DFT results

With LAK on r2SCAN geometries, we obtain for a Ga atom (bonded to 5 O at 1.87 to 2.12 Å) (the higher in coupling of 2 such) in indium gallium oxide (amorphous, 1 In per 2 Ga) (defect-free, quenched sample 3) (remark: such values missed their lab check; a learned potential made the glass) a quadrupole coupling C_Q of ⁷¹Ga of -12.6 MHz.
Calculations on a C atom (bonded to H and 2 C, and to N of the surface) of intact adsorbed Ru(EtCp)2 on bare β-Si3N4 (0001) surface (coverage 0.67 per nm²) with HSE06 ΔSCF on r2SCAN+rVV10 geometries (remark: not checked against measurements; the surface is metastable, as it has a lower form; partly dissociated, with a bond stretched by over 18%) yield a core-level C 1s binding-energy shift (relative to C bonded to H, 2 C and Ru in gaseous Ru(EtCp)2, 1.43, 1.43 and 2.18 Å from its heavy neighbours) of 1.39 eV.